crystal; symmetry; method; remark; result; expt.
barium magnesium phosphide BaMg₂P₂; P-3m1; HSE; -; "calculated minimum direct energy gap 2.50 eV; density 3.29 g/cm3; decomposition energy (negative if stable) -117 meV atom⁻¹"; -
Zn₂P₂Se₆ (zinc phosphorus triselenide); R-3; r²SCANh; -; "calculated minimum direct energy gap 2.57 eV; density 4.62 g/cm3; decomposition energy (negative if stable) -3 meV atom⁻¹"; -
manganese tungsten bromide MnWBr₄; P1; r²SCAN+U+rVV10; -; calculated minimum direct energy gap 2.67 eV; -
KInW2O8; R-3; HSE; -; calculated minimum direct energy gap 6.04 eV; -
K₂P₄S₁₁; P1; HSE; -; calculated minimum direct energy gap 3.20 eV; -
lanthanum lutetium selenide LaLuSe₃; Cmcm; HSE; -; calculated minimum direct energy gap 1.66 eV; -
LiCON; Pca2₁; HSE; -; calculated minimum direct energy gap 7.96 eV; -
barium zinc fluoride Ba₂ZnF₆; I4/mmm; r²SCAN; -; calculated minimum direct energy gap 6.77 eV; -
Na2BaGeTe4; I-42m; HSE; -; calculated minimum direct energy gap 0.72 eV; -
thallium lead lanthanum selenide TlPbLaSe₆; I422; HSE; -; calculated minimum direct energy gap 1.45 eV; -
Li3CuO3; P42/mnm; r²SCANh; -; "calculated minimum direct energy gap 2.71 eV; density 3.32 g/cm3; decomposition energy (negative if stable) -48 meV atom⁻¹"; density = 3.17 g/cm³ (Li3AuO3 type, powder)
ordered K₀.₅Na₀.₅OsO₃; Imma; r²SCAN; -; calculated minimum direct energy gap 0.64 eV; -
Y₅Si₃Te₁₂; P2/m; HSE; -; calculated minimum direct energy gap 1.45 eV; -
cesium potassium manganese fluoride Cs₂KMnF₆; I4/mmm; r²SCAN; -; calculated minimum direct energy gap 1.22 eV; -
BaB2O4; C2/c; HSE; -; calculated minimum direct energy gap 6.53 eV; -
Ag3BiCl6; R-3; r²SCAN+rVV10; -; calculated minimum direct energy gap 3.14 eV; -
SrCd(O₂)₂; I4₁/a; HSE; -; "calculated minimum direct energy gap 3.88 eV; density 5.40 g/cm3"; -
lanthanum praseodymium nitride LaPrN₂; P3m1; HSE; 4f levels left out; calculated minimum direct energy gap 2.41 eV; -
WO₂I₂ (tungsten dioxydiiodide); C2/c; HSE06+D3; -; "calculated minimum direct energy gap 0.74 eV; bandgap calculated with spin–orbit coupling (SOC) 0.46 eV; density 6.48 g/cm3; decomposition energy (negative if stable) -16 meV atom⁻¹"; WO2I2 (monoclinic): density = 6.39 g/cm³ (298 K)
Pd₃Se₂S₄; P-1; HSE; -; calculated minimum direct energy gap 1.97 eV; -
potassium copper manganese selenide KCuMnSe₂; Cccm; r²SCAN; -; calculated minimum direct energy gap 1.90 eV; -
KLi₂CuMo₂O₈; P-3; r²SCAN; -; calculated minimum direct energy gap 1.46 eV; -
sodium titanium tungsten oxide Na₂TiWO₄; Pmma; HSE; -; calculated minimum direct energy gap 2.09 eV; -
radium niobium oxide Ra₃Nb₂O₈; R-3m; HSE; -; calculated minimum direct energy gap 5.95 eV; -